We ran PET-MAD-S 1.6 (machine-learned potential) on the (010) surface of Al3B2P4As (Cm) (5.3 Å film) and found that its surface energy is 1.0 J/m^2.
When the (001) surface of CoGe (Pnma) (12.1 Å film) is calculated with r2SCAN+rVV10, the surface energy is 2.3 J/m^2.
When the (110) facet of RhNi₃Al₄ (P4/mmm) (6.1 Å film) is calculated with DFT-HSE06 (remark: doubtful: it includes the strain energy of another functional's geometry), the surface energy is 1.8 J/m^2.
When the (001) facet of MgIn₈ (I4/mmm) (7.3 Å film) is calculated with PET-OMAD-S (machine-learned potential), the surface energy is 0.4 J/m^2.